According to r²SCAN + Boltzmann transport with a constant relaxation time, LaRh3Ga2 in P6/mmm (r2SCAN structure) (remark: this method missed its lab check on Hall coefficients for a constant mean free path; may not be converged; so anisotropic that a polycrystal's value can lie far from the mean) has an ordinary R$_{H}$ (B ∥ a, B → 0, 295 K) of -0.263 ×10⁻¹⁰ m³/C, a R$_{H}$ (ordinary, B → 0, B ∥ c, T = 295 K, negative if electron-like) of 11.1 ×10⁻¹⁰ m³/C and an ordinary R$_{H}$ at 295 K (low-field limit, directional average, negative if electron-like) of 3.52 ×10⁻¹⁰ m³/C.
According to HSE06 + Boltzmann transport with a constant mean free path, beta-ditantalum hydride in C222 (r2SCAN structure, axes a < b < c) (remark: the same calculation in r2SCAN missed its lab check) has an ordinary R$_{H}$ (B ∥ a, B → 0, 295 K) of 2.98 ×10⁻¹⁰ m³/C, a low-field Hall coefficient R$_{0}$ for H ∥ b at T = 295 K of 1.54 ×10⁻¹⁰ m³/C, a R$_{H}$ (ordinary, B → 0, B ∥ c, T = 295 K, negative if electron-like) of 0.906 ×10⁻¹⁰ m³/C and an ordinary R$_{H}$ at 295 K (low-field limit, directional average, negative if electron-like) of 1.81 ×10⁻¹⁰ m³/C.
According to LAK + Boltzmann transport with a constant relaxation time, Ni$_{2}$AuSn$_{4}$ in R$\bar{3}$m (r2SCAN structure) (remark: the same calculation in r2SCAN missed its lab check on Hall coefficients for a constant mean free path; the mean Hall coefficient's sign depends on the scattering that is assumed; so anisotropic that a polycrystal's value can lie far from the mean) has an ordinary R$_{H}$ (B ∥ a, B → 0, 295 K) of 1.84 ×10⁻¹⁰ m³/C, a R$_{H}$ (ordinary, B → 0, B ∥ c, T = 295 K, negative if electron-like) of 1.73 ×10⁻¹⁰ m³/C and an ordinary R$_{H}$ at 295 K (low-field limit, directional average, negative if electron-like) of 1.80 ×10⁻¹⁰ m³/C.
According to HSE06 + Boltzmann transport with a constant relaxation time, Ni$_{2}$NbSn in Fm$\bar{3}$m (r2SCAN structure) (remark: the same calculation in r2SCAN missed its lab check on Hall coefficients for a constant mean free path; the lattice has imaginary phonons at 295 K in one or more functionals) has a weak-field ordinary Hall coefficient at 295 K of -2.48 ×10⁻¹⁰ m³/C.
According to r²SCAN + Boltzmann transport with a constant relaxation time, TaRhSi in Pnma (r2SCAN structure, axes b < a < c) (remark: this method missed its lab check on Hall coefficients for a constant mean free path; the mean Hall coefficient's sign depends on the scattering that is assumed) has an ordinary R$_{H}$ (B ∥ a, B → 0, 295 K) of -5.95 ×10⁻¹⁰ m³/C, a low-field Hall coefficient R$_{0}$ for H ∥ b at T = 295 K of 2.41 ×10⁻¹⁰ m³/C, a R$_{H}$ (ordinary, B → 0, B ∥ c, T = 295 K, negative if electron-like) of -24.9 ×10⁻¹⁰ m³/C and an ordinary R$_{H}$ at 295 K (low-field limit, directional average, negative if electron-like) of -9.47 ×10⁻¹⁰ m³/C.
According to PBEsol + Boltzmann transport with a constant relaxation time, La$_{3}$B$_{2}$N$_{4}$ in Immm (r2SCAN structure, axes a < b < c) (remark: the same calculation in r2SCAN missed its lab check on Hall coefficients for a constant mean free path; a component's sign depends on the scattering that is assumed; so anisotropic that a polycrystal's value can lie far from the mean) has an ordinary R$_{H}$ (B ∥ a, B → 0, 295 K) of -14.4 ×10⁻¹⁰ m³/C, a low-field Hall coefficient R$_{0}$ for H ∥ b at T = 295 K of 7.18 ×10⁻¹⁰ m³/C, a R$_{H}$ (ordinary, B → 0, B ∥ c, T = 295 K, negative if electron-like) of -3.50 ×10⁻¹⁰ m³/C and an ordinary R$_{H}$ at 295 K (low-field limit, directional average, negative if electron-like) of -3.58 ×10⁻¹⁰ m³/C.
According to r²SCAN + Boltzmann transport with a constant relaxation time, Zr2CuGe4 in Cmcm (r2SCAN structure, axes c < a < b) (remark: this method missed its lab check on Hall coefficients for a constant mean free path; so anisotropic that a polycrystal's value can lie far from the mean) has an ordinary R$_{H}$ (B ∥ a, B → 0, 295 K) of 10.8 ×10⁻¹⁰ m³/C, a low-field Hall coefficient R$_{0}$ for H ∥ b at T = 295 K of 0.429 ×10⁻¹⁰ m³/C, a R$_{H}$ (ordinary, B → 0, B ∥ c, T = 295 K, negative if electron-like) of 11.2 ×10⁻¹⁰ m³/C and an ordinary R$_{H}$ at 295 K (low-field limit, directional average, negative if electron-like) of 7.48 ×10⁻¹⁰ m³/C.
At the r²SCAN+SOC + Boltzmann transport with a constant relaxation time level, Zr2SnC MAX phase in P63/mmc (r2SCAN structure) (remark: the same calculation in r2SCAN missed its lab check on Hall coefficients for a constant mean free path; a component's sign depends on the scattering that is assumed) shows an ordinary R$_{H}$ (B ∥ a, B → 0, 295 K) of -4.17 ×10⁻¹⁰ m³/C, a R$_{H}$ (ordinary, B → 0, B ∥ c, T = 295 K, negative if electron-like) of -1.09 ×10⁻¹⁰ m³/C and an ordinary R$_{H}$ at 295 K (low-field limit, directional average, negative if electron-like) of -3.14 ×10⁻¹⁰ m³/C.
According to PBEsol + Boltzmann transport with a constant mean free path, rhodium monotelluride in P6$_{3}$/mmc (r2SCAN structure) (remark: the same calculation in r2SCAN missed its lab check; the mean Hall coefficient's sign depends on the scattering that is assumed) has an ordinary R$_{H}$ (B ∥ a, B → 0, 295 K) of -0.148 ×10⁻¹⁰ m³/C, a R$_{H}$ (ordinary, B → 0, B ∥ c, T = 295 K, negative if electron-like) of -0.905 ×10⁻¹⁰ m³/C and an ordinary R$_{H}$ at 295 K (low-field limit, directional average, negative if electron-like) of -0.400 ×10⁻¹⁰ m³/C.
According to LAK + Boltzmann transport with a constant mean free path, Pt3Ga7 in Im-3m (r2SCAN structure) (remark: the same calculation in r2SCAN missed its lab check; the mean Hall coefficient's sign depends on the scattering that is assumed) has a weak-field ordinary Hall coefficient at 295 K of 2.67 ×10⁻¹⁰ m³/C.
According to LAK + Boltzmann transport with a constant mean free path, Pt$_{2}$In$_{3}$ in P$\bar{3}$m1 (r2SCAN structure) (remark: the same calculation in r2SCAN missed its lab check) has an ordinary R$_{H}$ (B ∥ a, B → 0, 295 K) of 5.46 ×10⁻¹⁰ m³/C, a R$_{H}$ (ordinary, B → 0, B ∥ c, T = 295 K, negative if electron-like) of 5.62 ×10⁻¹⁰ m³/C and an ordinary R$_{H}$ at 295 K (low-field limit, directional average, negative if electron-like) of 5.51 ×10⁻¹⁰ m³/C.
At the r²SCAN + Boltzmann transport with electron-phonon scattering level, OsAl in Pm-3m (remark: this method missed its lab check on Hall coefficients for a constant mean free path) shows a weak-field ordinary Hall coefficient at 295 K of 1.22 ×10⁻¹⁰ m³/C and a lattice-scattering-limited Hall mobility at 295 K of 19 cm²/(V s).
At the LAK + Boltzmann transport with a constant mean free path level, Zr$_{2}$Sb in I4/mmm (r2SCAN structure) (remark: the same calculation in r2SCAN missed its lab check; so anisotropic that a polycrystal's value can lie far from the mean) shows an ordinary R$_{H}$ (B ∥ a, B → 0, 295 K) of 4.12 ×10⁻¹⁰ m³/C, a R$_{H}$ (ordinary, B → 0, B ∥ c, T = 295 K, negative if electron-like) of 0.657 ×10⁻¹⁰ m³/C and an ordinary R$_{H}$ at 295 K (low-field limit, directional average, negative if electron-like) of 2.96 ×10⁻¹⁰ m³/C.
According to r²SCAN+SOC + Boltzmann transport with a constant relaxation time, TaBe$_{2}$ in Fd$\bar{3}$m (r2SCAN structure) (remark: the same calculation in r2SCAN missed its lab check on Hall coefficients for a constant mean free path; the mean Hall coefficient's sign depends on the scattering that is assumed) has a weak-field ordinary Hall coefficient at 295 K of -0.193 ×10⁻¹⁰ m³/C.
At the PBEsol + Boltzmann transport with a constant mean free path level, ScNi$_{4}$As$_{2}$ in P4$_{2}$/mnm (r2SCAN structure) (remark: the same calculation in r2SCAN missed its lab check; the mean Hall coefficient's sign depends on the scattering that is assumed; so anisotropic that a polycrystal's value can lie far from the mean) shows an ordinary R$_{H}$ (B ∥ a, B → 0, 295 K) of -2.59 ×10⁻¹⁰ m³/C, a R$_{H}$ (ordinary, B → 0, B ∥ c, T = 295 K, negative if electron-like) of -0.920 ×10⁻¹⁰ m³/C and an ordinary R$_{H}$ at 295 K (low-field limit, directional average, negative if electron-like) of -2.04 ×10⁻¹⁰ m³/C.
At the r²SCAN+SOC + Boltzmann transport with a constant mean free path level, AgBi6S9 in C2/m (r2SCAN structure, axes b < a < c) (remark: the same calculation in r2SCAN missed its lab check; without dispersion, so weakly bound layers or chains may lie too far apart; a component's sign depends on the scattering that is assumed; so anisotropic that a polycrystal's value can lie far from the mean; numerically unsure, as it hardly conducts in one direction) shows an ordinary R$_{H}$ at 295 K (low-field limit, directional average, negative if electron-like) of -65.1 ×10⁻¹⁰ m³/C.
According to r²SCAN + Boltzmann transport with a constant relaxation time, BaCuSb in P6$_{3}$/mmc (r2SCAN structure) (remark: this method missed its lab check on Hall coefficients for a constant mean free path; without dispersion, so weakly bound layers or chains may lie too far apart; its Fermi surface is small, so slight doping could change this greatly; it has a gap, or nearly one, in some functional, so may be no metal; the mean Hall coefficient's sign depends on the scattering that is assumed; so anisotropic that a polycrystal's value can lie far from the mean) has an ordinary R$_{H}$ (B ∥ a, B → 0, 295 K) of 266 ×10⁻¹⁰ m³/C, a R$_{H}$ (ordinary, B → 0, B ∥ c, T = 295 K, negative if electron-like) of 863 ×10⁻¹⁰ m³/C and an ordinary R$_{H}$ at 295 K (low-field limit, directional average, negative if electron-like) of 465 ×10⁻¹⁰ m³/C.
At the HSE06 + Boltzmann transport with a constant relaxation time level, Chevrel-phase NaMo$_{6}$Se$_{8}$ (r2SCAN structure) (remark: the same calculation in r2SCAN missed its lab check on Hall coefficients for a constant mean free path) shows an ordinary R$_{H}$ (B ∥ a, B → 0, 295 K) of 24.0 ×10⁻¹⁰ m³/C, a R$_{H}$ (ordinary, B → 0, B ∥ c, T = 295 K, negative if electron-like) of 21.5 ×10⁻¹⁰ m³/C and an ordinary R$_{H}$ at 295 K (low-field limit, directional average, negative if electron-like) of 23.1 ×10⁻¹⁰ m³/C.
At the r²SCAN+SOC + Boltzmann transport with a constant relaxation time level, Pd$_{3}$Ga$_{7}$ in Im$\bar{3}$m (r2SCAN structure) (remark: the same calculation in r2SCAN missed its lab check on Hall coefficients for a constant mean free path; the mean Hall coefficient's sign depends on the scattering that is assumed) shows a weak-field ordinary Hall coefficient at 295 K of -0.650 ×10⁻¹⁰ m³/C.
According to HSE06 + Boltzmann transport with a constant relaxation time, NbReSi in P-62m (r2SCAN structure) (remark: the same calculation in r2SCAN missed its lab check on Hall coefficients for a constant mean free path; so anisotropic that a polycrystal's value can lie far from the mean) has an ordinary R$_{H}$ (B ∥ a, B → 0, 295 K) of -4.79 ×10⁻¹⁰ m³/C, a R$_{H}$ (ordinary, B → 0, B ∥ c, T = 295 K, negative if electron-like) of -9.82 ×10⁻¹⁰ m³/C and an ordinary R$_{H}$ at 295 K (low-field limit, directional average, negative if electron-like) of -6.47 ×10⁻¹⁰ m³/C.
At the LAK + Boltzmann transport with a constant mean free path level, Hf$_{6}$NiSb$_{2}$ in P$\bar{6}$2m (r2SCAN structure) (remark: the same calculation in r2SCAN missed its lab check; so anisotropic that a polycrystal's value can lie far from the mean) shows an ordinary R$_{H}$ (B ∥ a, B → 0, 295 K) of -0.506 ×10⁻¹⁰ m³/C, a R$_{H}$ (ordinary, B → 0, B ∥ c, T = 295 K, negative if electron-like) of 60.5 ×10⁻¹⁰ m³/C and an ordinary R$_{H}$ at 295 K (low-field limit, directional average, negative if electron-like) of 19.8 ×10⁻¹⁰ m³/C.
According to r²SCAN + Boltzmann transport with a constant relaxation time, CsTe$_{2}$O$_{6}$ in Fd$\bar{3}$m (r2SCAN structure) (remark: this method missed its lab check on Hall coefficients for a constant mean free path; its Fermi surface is small, so slight doping could change this greatly; the mean Hall coefficient's sign depends on the scattering that is assumed) has a weak-field ordinary Hall coefficient at 295 K of -16.4 ×10⁻¹⁰ m³/C.
At the r²SCAN + Boltzmann transport with a constant mean free path level, L12 Al$_{3}$Lu (r2SCAN structure) (remark: this method missed its lab check) shows a weak-field ordinary Hall coefficient at 295 K of -0.884 ×10⁻¹⁰ m³/C.
According to r²SCAN + Boltzmann transport with a constant relaxation time, V$_{2}$Al$_{5}$Ge$_{5}$ in Cmcm (r2SCAN structure, axes a < c < b) (remark: this method missed its lab check on Hall coefficients for a constant mean free path; the mean Hall coefficient's sign depends on the scattering that is assumed) has an ordinary R$_{H}$ (B ∥ a, B → 0, 295 K) of 0.718 ×10⁻¹⁰ m³/C, a low-field Hall coefficient R$_{0}$ for H ∥ b at T = 295 K of 0.254 ×10⁻¹⁰ m³/C, a R$_{H}$ (ordinary, B → 0, B ∥ c, T = 295 K, negative if electron-like) of 6.91 ×10⁻¹⁰ m³/C and an ordinary R$_{H}$ at 295 K (low-field limit, directional average, negative if electron-like) of 2.63 ×10⁻¹⁰ m³/C.